Computed values

formula	space group	theory	σ_abs/V for a small spherical nanoparticle in water at λ = 400–700 nm [μm²/μm³]	σ_abs/V for a small spherical nanoparticle in water at λ = 700–1350 nm [μm²/μm³]
HfZrNi4In2	P-6m2	r²SCAN	12	7.8
ScNiSn	#189	r²SCAN	12	3.7